RhNiP [P-62m], (10-10) surface, 15.3 Å film; r2SCAN; average DOS within approximately ±0.2 eV of the Fermi level 0.511 states/eV per atom
BaPd2Sb2, (100) film, about 7 Å thick, with Pt for the outermost Pd; r2SCAN; average DOS within approximately ±0.2 eV of the Fermi level 0.568 states/eV per atom
tetragonal CoPt [I41/amd], (110) facet, 9.2 Å thick film; HSE06 (remark: doubtful: the cells may be in different spin or electronic states, so their differences needn't come from the stated change); average DOS within approximately ±0.2 eV of the Fermi level 0.324 states/eV per atom; spin polarization P close to the Fermi level -31.66 %; maximum atom-resolved spin moment 2.378 Bohr magnetons
tetragonal TiNb2Mo3 [P4/mmm]; PBEsol; average DOS within approximately ±0.2 eV of the Fermi level 1.058 states/eV per atom
tetragonal Mg2CuAl [P4mm], (110) facet, 8.5 Å thick film; HSE06; average DOS within approximately ±0.2 eV of the Fermi level 0.305 states/eV per atom
trigonal ordered Ba0.5Sr0.5PtGa [P-3m1], (11-20) facet, 4.4 Å thick film; optB88-vdW (remark: doubtful); average DOS within approximately ±0.2 eV of the Fermi level 0.437 states/eV per atom
orthorhombic Hf2IrPd [Cmcm]; OFR2; average DOS within approximately ±0.2 eV of the Fermi level 0.660 states/eV per atom
monoclinic Y3Au2Ge4 [C2/m], (010) facet, 4.4 Å thick film; LDA; average DOS within approximately ±0.2 eV of the Fermi level 0.335 states/eV per atom